Calculated properties

* Mg2PdAl [P63/mmc]: r2SCAN+D3(BJ)-ATM (remark: doubtful: it includes the strain energy of another functional's geometry) E_f -0.50 eV per atom
* SrPtPoO6 [P312]: optB86b-vdW calculated bandgap 1.15 eV
* Sr3La3Si4 [C2], neutral Si vacancy (site 2 of 3), 30-atom cell: HSE06 DOS within ~0.4 eV of E_F 0.393 states/eV per atom
* BaCaZn2Ge2 [P-3m1], neutral Ca on the Ba site (CaBa), 24-atom supercell, referenced to the pure elements: LDA (remark: doubtful: it includes the strain energy of another functional's geometry) ΔE_f 0.52 eV